DFT results

According to r²SCAN, the Sn$_{\mathrm{Al}}$ defect (site 1 of 3) in Co$_4$CuAl$_5$ (P4/mmm) (10% Sn) has a N(E) within ~0.4 eV of E$_F$ of 0.454 states/eV per atom.
According to BEEF-vdW, a neutral Pd vacancy in SrPd2In (R-3m) (32-atom cell) has a N(E) within ~0.4 eV of E$_F$ of 0.485 states/eV per atom.
At the r²SCAN+SOC level, TiRhPdGa (I-4m2) (remark: doubtful: the average over energy may be far from the value at the Fermi level itself, and can even change the other way) shows a N(E) within ~0.4 eV of E$_F$ of 0.502 states/eV per atom.
At the HSE level, C incorporated on the B sublattice (C_B) in Sc2Rh5CuB2 (P4/mbm, No. 127) (substitution level 1/8) shows a N(E) within ~0.4 eV of E$_F$ of 0.324 states/eV per atom.
According to GGA-PBEsol, Mg$_2$MnNi$_3$ (P6$_3$/mmc) has a N(E) within ~0.4 eV of E$_F$ of 0.696 states/eV per atom, a spin polarization near the Fermi level of 14.28 %, a G$_{VRH}$ of 67.60 GPa, a modulus of elasticity (Hill average) of 171.8 GPa, a C11 of 227.9 GPa and a C12 of 78.56 GPa.
According to HSE06+D3(BJ), NbTe2 (Cm) has a N(E) within ~0.4 eV of E$_F$ of 0.600 states/eV per atom.
According to r²SCAN+rVV10, the As$_{\mathrm{Mn}}$ defect in CsCl-type NiMn (1 in 16) has a N(E) within ~0.4 eV of E$_F$ of 0.539 states/eV per atom, a spin polarization near the Fermi level of -43.84 %, a cell spin magnetic moment of 72.14 μB and a maximum local spin moment of 3.882 μB.
According to r²SCAN+D3(BJ)+SOC, the Au$_{\mathrm{Ag}}$ defect in Sc$_4$Ag$_2$CuAl (R$\bar{3}$m) (1 in 8) has a N(E) within ~0.4 eV of E$_F$ of 0.722 states/eV per atom.
At the MS-PBEl level, Cu substituting for Co in V6RuCo (Pm-3) (1 in 4) shows a N(E) within ~0.4 eV of E$_F$ of 0.880 states/eV per atom.
At the r²SCAN level, the Cd$_{\mathrm{Fe}}$ defect (next to 8 Fe) in Fe$_3$Ge (Fm$\bar{3}$m) (1 in 24) shows a N(E) within ~0.4 eV of E$_F$ of 0.740 states/eV per atom, a spin polarization near the Fermi level of -47.26 %, a cell spin magnetic moment of 52.25 μB and a maximum local spin moment of 2.653 μB.
At the MS-B86bl level, SnGe$_6$Si (R3) shows a N(E) within ~0.4 eV of E$_F$ of 0.157 states/eV per atom.
At the HSE12s level, Al substituting for Ge in V7Ge (Pm-3) (1 in 4) shows a N(E) within ~0.4 eV of E$_F$ of 0.759 states/eV per atom.
At the r²SCAN level, the neutral Al$_{\mathrm{Ti}}$ defect (site 2 of 3) in Ti$_3$TaCoAl$_5$ (P4mm) (40-atom cell) shows a N(E) within ~0.4 eV of E$_F$ of 0.612 states/eV per atom.
At the WC level, the W$_{\mathrm{Si}}$ defect in barium silicide (P6/mmm) (1 in 24) shows a N(E) within ~0.4 eV of E$_F$ of 0.498 states/eV per atom.
According to optB88-vdW, the neutral Sr$_{\mathrm{i}}$ defect in SrScSb (P4/nmm) (24-atom cell) has a N(E) within ~0.4 eV of E$_F$ of 1.084 states/eV per atom.
At the rSCAN level, Nb3Te (Pm-3n) shows a N(E) within ~0.4 eV of E$_F$ of 0.491 states/eV per atom.
According to TASK, the Ge$_{\mathrm{As}}$ defect in InB$_2$P$_2$As (P3m1) (1 in 4) has a N(E) within ~0.4 eV of E$_F$ of 0.077 states/eV per atom.
According to WC, the Al$_{\mathrm{Zn}}$ defect in Ni$_6$Zn$_2$C (Fm$\bar{3}$m) (1 in 8) has a N(E) within ~0.4 eV of E$_F$ of 0.387 states/eV per atom.
At the HSE level, NbPt$_3$ (I4/mmm) shows a N(E) within ~0.4 eV of E$_F$ of 0.364 states/eV per atom, a G$_{VRH}$ of 120.6 GPa, a modulus of elasticity (Hill average) of 316.9 GPa, a C11 of 388.9 GPa, a C12 of 229.2 GPa and a C13 of 226.8 GPa.
According to HSE, Ni$_2$AgSn$_4$ (C2/m) has a N(E) within ~0.4 eV of E$_F$ of 0.289 states/eV per atom.
At the GGA-PBEsol level, YZn$_6$Ga$_2$ (P4/mmm) shows a N(E) within ~0.4 eV of E$_F$ of 0.250 states/eV per atom.
According to HSE, the neutral V$_{\mathrm{K}}$ defect in Rb$_2$KNiF$_6$ (Fm$\bar{3}$m) (40-atom cell) has a N(E) within ~0.4 eV of E$_F$ of 0.068 states/eV per atom, a spin polarization near the Fermi level of 49.73 %, a cell spin magnetic moment of 3 μB and a maximum local spin moment of 0.863 μB.
At the rev-vdW-DF2 level, the neutral Si$_{\mathrm{i}}$ defect in Sn$_3$Ge$_3$Si (Imm2) (28-atom cell) shows a N(E) within ~0.4 eV of E$_F$ of 0.198 states/eV per atom.
At the GGA-PBEsol level, TiAl$_2$ (I4$_1$/amd) shows a N(E) within ~0.4 eV of E$_F$ of 0.457 states/eV per atom.
At the HSE level, the Ti$_{\mathrm{Sc}}$ defect (8-fold site) in Sc$_3$Zn$_2$Ga (P$\bar{3}$m1) (1 in 18) shows a N(E) within ~0.4 eV of E$_F$ of 0.491 states/eV per atom.
At the r²SCAN+D4 level, the neutral In$_{\mathrm{Sb}}$ defect (next to 3 Ga and 1 In) in InGa$_3$AsSb$_3$ (R3m) (32-atom cell) shows a N(E) within ~0.4 eV of E$_F$ of 0.165 states/eV per atom.
According to HSE, the Sn$_{\mathrm{As}}$ defect in In$_2$Ga$_2$N$_3$As (P3m1) (1 in 4) (remark: doubtful) has a N(E) within ~0.4 eV of E$_F$ of 0.099 states/eV per atom.
At the GGA-PBEsol level, YAl (Pm$\bar{3}$m) shows a N(E) within ~0.4 eV of E$_F$ of 0.426 states/eV per atom, a G$_{VRH}$ of 39.12 GPa, a modulus of elasticity (Hill average) of 98.54 GPa, a C11 of 88.91 GPa, a C12 of 57.94 GPa and a C44 of 71.40 GPa.
According to GGA-PBEsol, the Ni$_{\mathrm{Fe}}$ defect (site 2 of 2) in Fe$_2$CoPt$_3$ (P4/mmm) (25% Ni) has a N(E) within ~0.4 eV of E$_F$ of 1.081 states/eV per atom, a spin polarization near the Fermi level of -36.13 %, a cell spin magnetic moment of 14.76 μB and a maximum local spin moment of 2.875 μB.
According to HSE, the N$_{\mathrm{O}}$ defect in Sc$_3$ZnO (Pm$\bar{3}$m) (1 in 7) has a N(E) within ~0.4 eV of E$_F$ of 0.342 states/eV per atom.
At the r²SCAN level, the Si$_{\mathrm{As}}$ defect in B8 aluminium arsenide (1 in 36) shows a N(E) within ~0.4 eV of E$_F$ of 0.212 states/eV per atom.
According to r²SCAN, the neutral v$_{\mathrm{C}}$ defect in Ti$_2$VCN$_2$ (I4/mmm) (30-atom cell) has a N(E) within ~0.4 eV of E$_F$ of 0.430 states/eV per atom.